Calculations on I on Te's site in ZnTe [F-43m] with hybrid DFT (HSE06) yield a distance from the I atom to its nearest neighbour, Zn (charge -1) of 2.65 Å and a displacement of the I atom from the lattice site (charge -1) of 0.47 Å.